| compound | theory | remark | result |
|---|---|---|---|
| film of CoSi on Ge (111) | r2SCAN with HSE06 band edges | - | Schottky barrier Φn 0.598 eV; Schottky barrier Φp 0.0545 eV |
| Al (111) on a SrF2 (111) substrate | r2SCAN+rVV10 with HSE06 band edges | - | Schottky barrier Φn 2.09 eV |
| P63/mmc Zr3Al3C5 (0001) contact on P212121 BaSiO3 (001) | r2SCAN+rVV10 with HSE06 band edges | this method failed a lab check: a barrier's change between two metals on one substrate | Schottky barrier Φn 0.263 eV; Schottky barrier Φp 6.20 eV |
| Pm-3m ScAl3 (110) contact on P63/mmc SrAgP (10-10) | r2SCAN+rVV10 with HSE06 band edges | this method failed a lab check: a barrier's change between two metals on one substrate | Schottky barrier Φn 0.720 eV; Schottky barrier Φp 0.223 eV |
| Pm-3m YAg(110) on F-43m AlAs(110) | r2SCAN+rVV10 with HSE06 band edges | this method failed a lab check: a barrier's change between two metals on one substrate | Schottky barrier Φn 0.661 eV; Schottky barrier Φp 1.32 eV |
| Fm-3m Al(100) on R-3m NaHoS2(10-14) | r2SCAN+rVV10 with HSE06 band edges | this method failed a lab check: a barrier's change between two metals on one substrate; 4f levels left out | Schottky barrier Φn 0.551 eV; Schottky barrier Φp 2.56 eV |
| WSi2N4 monolayer supported on MoSi2 (110) | r2SCAN+rVV10 with HSE06 band edges | this method failed a lab check: a barrier's change between two contacts, against spectra | Schottky barrier Φn 0.813 eV; Schottky barrier Φp 1.88 eV |
| P-6m2 WN (10-10) contact on P4mm PbTiO3 (100) | r2SCAN+rVV10 with HSE06 band edges | this method failed a lab check: a barrier's change between two metals on one substrate | Schottky barrier Φn 0.722 eV; Schottky barrier Φp 2.14 eV |